Formula; Case; Functional; Remark; Lower limit of log10 of the uptake rate on bare Si over that on dried SiO2 (400 °C); Lower limit of log10 of the uptake rate on bare Si over that on dried SiO2 (500 °C); Lower limit of log10 of the uptake rate on bare Si over that on dried SiO2 (600 °C); Upper limit of log10 of the uptake rate on bare Si over that on dried SiO2 (400 °C); Upper limit of log10 of the uptake rate on bare Si over that on dried SiO2 (500 °C); Upper limit of log10 of the uptake rate on bare Si over that on dried SiO2 (600 °C)
bare Si(100), with buckled dimers (p(2×2)) versus dried amorphous SiO2, with strained, exposed Si and 1.4 free OH per nm²; initial uptake of SiH3Cl with no inhibitor, p_precursor = 10 Pa; transition-state theory on HSE06-D3(BJ)//r2SCAN+rVV10 (no better than guessing on published processes); "r2SCAN+rVV10 missed its lab check on sticking probabilities; first steps on ideal surfaces, not a film's selectivity; one patch of a glass that a learned potential made; the limits are for a further step that takes 1 s or no time; the slab has a lower form; this approach missed its lab check on selectivity"; 2.0; 1.7; 1.0; 4.1; 3.6; 2.7